Task: estimate the r2SCAN ΔSCF result for a vacancy of Be next to a vacancy of O in wurtzite BeO (space group P63mc) (charge -2, atom: Be with 4 O at 1.54 to 1.71 Å, 2.6 Å from the defect) (remark: such values missed their lab check, which had only other elements).
Answer: change in beryllium 1s binding energy from its perfect-crystal value -1.60 eV, initial-state contribution to the Be 1s core-level shift relative to the perfect crystal -1.58 eV and screening contribution to the Be 1s binding-energy shift with respect to the pristine crystal -0.02 eV